Calculated properties

crystal	symmetry	functional	remark	mixing energy relative to KLi4NBr2 and KAg4NBr2 in the R-3m structure [meV per atom]
Ag3LiKNBr2	R3m	PBEsol	doubtful: the cell and its end members may not have kept one structure	1.663